{"formula": "Ni6ZnSn", "sg": "Fm-3m", "xc": "DFT-r2SCAN", "middle principal plasma frequency normalised by the highest": 1, "α_sol (flat surface) [%]": 33, "light transmittance τv of a layer of thickness 10 nm under daylight illumination [%]": 25, "Q_LSP (−ε′/ε″) at 633 nm": 0.64, "power reflection coefficient at 633 nm [%]": 69, "absolute reflectance anisotropy between polarizations at 633 nm [points]": 0}
{"formula": "tetragonal In2SbAs", "sg": "P-4m2", "xc": "r2SCAN+rVV10", "remark": "only rough, in a semimetal", "middle principal plasma frequency normalised by the highest": 1}
{"formula": "Ir2SnSi", "sg": "Pmmn", "xc": "DFT-r2SCAN", "middle principal plasma frequency normalised by the highest": 0.93, "α_sol (flat surface) [%]": 45, "light transmittance τv of a layer of thickness 10 nm under daylight illumination [%]": 30, "Q_LSP (−ε′/ε″) at 633 nm": 0.07, "power reflection coefficient at 633 nm [%]": 53, "absolute reflectance anisotropy between polarizations at 633 nm [points]": 28}
{"formula": "Fe2TiGa", "sg": "Fm-3m", "xc": "DFT-r2SCAN", "middle principal plasma frequency normalised by the highest": 1, "α_sol (flat surface) [%]": 44, "light transmittance τv of a layer of thickness 200 nm under daylight illumination [%]": 0.00, "Q_LSP (−ε′/ε″) at 555 nm": 0.04, "power reflection coefficient at 555 nm [%]": 53, "absolute reflectance anisotropy between polarizations at 555 nm [points]": 0}